| Compound | Space group | Method | Remark | Result |
|---|---|---|---|---|
| AuRhO₂ | P6₃/mmc, hexagonal | HSE06 | doubtful | hole conductivity effective mass (directional harmonic mean) 1.980 mₑ |
| Ti₃Mo₃IrAl | R3, rhombohedral | PBEsol | - | frequency of the lowest Γ-point optical mode (negative values denote imaginary frequencies) 125.6 cm⁻¹; 300 K lattice-scattering resistivity in the basal plane 99.37 μΩ cm; phonon resistivity ρph parallel to c at T = 300 K 88.28 μΩ cm; electron-phonon coupling parameter 0.536; electron mean free path λ (300 K) 2.373 nm |
| La₂PdCuGe₂ | P-6m2, hexagonal | MACE-MPA-0 (machine-learned potential) | - | frequency of the lowest Γ-point optical mode (negative values denote imaginary frequencies) 43.31 cm⁻¹ |
| La₂Ag₂SiAl | P3m1, trigonal | r2SCAN | - | bulk resistivity × MFP, c direction 74.16 10⁻¹⁶ Ω m² |
| Sc₂InAl₂N₅ | C2/m, monoclinic | r2SCAN | - | static k value 43.7 |
| TaIrCu₄ | F-43m, cubic | PBEsol | - | volume per atom 12.4 Å³ per atom |
| Fr2BaSrF6 | Fm-3m | OFR2 | - | formation energy per atom -3.34 eV/atom |
| LiPd₅As | P4/mmm, tetragonal | OFR2 | - | volume per atom 15.1 Å³ per atom |